First-principles data

HSE06 run on TaSi2 (P3112), Mo substituting for Si, 1 in 18 finished: substitution energy = 2.48 eV
PET-OMat-S+D3(BJ) (machine-learned potential) run on beta-indium monoselenide (P63/mmc), strontium-for-indium substitution, 1 out of 16 finished: substitution energy = -0.61 eV
BLYP run on MgTe (F-43m), Cl substituting for Te, 1 in 16 (remark: doubtful: it includes the strain energy of another functional's geometry) finished: substitution energy = 0.83 eV
PBEsol run on MnFeGe (Pmmn), Al substituting for Fe, 1 in 8 finished: substitution energy = 0.24 eV
r²SCAN run on Ti4AuSbN2 (P-6m2), tin-for-antimony substitution, 1 out of 4 finished: substitution energy = -0.24 eV
r²SCAN run on Tl2ReCl6 (Fm-3m), zinc-for-thallium substitution, 1 out of 8 (remark: not the ground state; doubtful: the cell's symmetry or starting geometry may have kept it from a lower structure) finished: substitution energy = 2.69 eV
HSE06 run on Ti3Mo3Ru7 (R3m), W substituting for Mo (next to 4 Mo and 12 Ru), 1 in 12 finished: substitution energy = -0.84 eV
PBEsol run on MgGa3 (Pm-3m), silicon-for-gallium substitution, 1 out of 24 finished: substitution energy = 0.50 eV
GAM run on CuAu-ordered copper indium sulfide (P-4m2), silicon-for-indium substitution, 1 out of 8 (remark: doubtful: it includes the strain energy of another functional's geometry) finished: substitution energy = 1.15 eV
PBEsol run on hexagonal zirconium monoxide, indium-for-zirconium substitution (6-fold site), 1 out of 18 finished: substitution energy = 4.05 eV
SevenNet-0 (machine-learned potential) run on bismuth niobate (P-1), scandium-for-niobium substitution (site 1 of 2), 1 out of 4 finished: substitution energy = 1.05 eV
PBEsol run on HfGa7 (Fm-3m), silicon-for-gallium substitution (next to 12 Ga), 1 out of 28 finished: substitution energy = 0.65 eV
HSE06 run on C15 LuRh2 (Fd-3m), Ni substituting for Rh, 1 in 16 (remark: doubtful: it includes the strain energy of another functional's geometry) finished: substitution energy = 0.61 eV
PBEsol run on CaLaCuSe2Te (Cmcm), chlorine-for-tellurium substitution, 1 out of 6 finished: substitution energy = -0.26 eV
BEEF-vdW run on YSc2Pd4Zn (R-3m), lutetium-for-yttrium substitution, 1 out of 4 (remark: doubtful: it includes the strain energy of another functional's geometry) finished: substitution energy = -0.11 eV
MACE-MPA-0 (machine-learned potential) run on Sr3SbO6 (R-3), tantalum-for-strontium substitution (site 1 of 2), 1 out of 12 finished: substitution energy = -7.12 eV
optPBE-vdW run on Li2MgCdBi2 (P-4m2), Ag substituting for Mg, 1 in 4 (remark: doubtful: it includes the strain energy of another functional's geometry) finished: substitution energy = 1.06 eV
rev-vdW-DF2 run on palladium diselenide (Pa-3), vanadium-for-palladium substitution, 1 out of 8 (remark: doubtful: it includes the strain energy of another functional's geometry) finished: substitution energy = -0.92 eV
r²SCAN+rVV10 run on MgPt6Bi (P4/mmm), Ag substituting for Pt (next to 4 Mg and 8 Pt), 1 in 24 finished: substitution energy = 0.58 eV
MACE-MPA-0 (machine-learned potential) run on InTe (Fm-3m), Sn substituting for In, 1 in 16 finished: substitution energy = 0.05 eV
PBEsol run on pyrite-type GeN2, arsenic-for-nitrogen substitution, 1 out of 16 finished: substitution energy = 4.41 eV
optPBE-vdW run on MnIr8 (I4/mmm), Ru substituting for Ir (next to 10 Ir and 2 Mn), 1 in 24 (remark: doubtful: it includes the strain energy of another functional's geometry) finished: substitution energy = -0.02 eV
MS-B86bl run on Ca6Sn2NS (Fm-3m), aluminum-for-tin substitution, 1 out of 8 (remark: doubtful: it includes the strain energy of another functional's geometry) finished: substitution energy = 1.78 eV
BEEF-vdW run on diiron silicide (P-3m1), platinum-for-silicon substitution, 1 out of 12 (remark: doubtful: it includes the strain energy of another functional's geometry) finished: substitution energy = 2.05 eV
r²SCAN run on Sn3Si5Ge8 (Pm), boron-for-silicon substitution (site 3 of 5), 1 out of 10 finished: substitution energy = 1.16 eV
r²SCAN+SOC run on Ru3RhAl4 (P4/mmm), cadmium-for-aluminum substitution (next to 4 Rh and 4 Ru), 1 out of 16 finished: substitution energy = 2.90 eV
rVV10 run on Sn3GeSSe7 (Cm), phosphorus-for-selenium substitution (site 6 of 7), 1 out of 21 finished: substitution energy = 1.36 eV
r²SCAN run on In6PAsSb4 (P1), Sn substituting for Sb (site 3 of 4), 1 in 8 finished: substitution energy = 0.88 eV
r²SCAN+D3(BJ)-ATM run on T′-lanthanum cuprate, tellurium-for-copper substitution, 1 out of 5 finished: substitution energy = 0.21 eV
HSE06 run on TiPdGe (P31m), V substituting for Ti, 1 in 9 finished: substitution energy = 1.32 eV
LAK run on tetragonal tungsten trioxide (P4/nmm), iridium-for-tungsten substitution, 1 out of 8 (remark: doubtful: it includes the strain energy of another functional's geometry) finished: substitution energy = 7.66 eV
r²SCAN+D3(BJ) run on Sr2SnI6 (R-3m), indium-for-tin substitution, 1 out of 4 finished: substitution energy = 0.25 eV